According to r²SCAN+rVV10, a surface As atom (bonded to 3 Ga, and to B of the adsorbate; 0.3 Å below the adsorbate-free surface's top heavy atom) beside intact adsorbed BCl3 on bare GaAs(110) (coverage 0.74 per nm²) has a smallest bond length d(As–Ga) of 2.45 Å, a longest As–Ga bond length of 2.47 Å and an arsenic–boron bond distance to the adsorbate of 2.13 Å.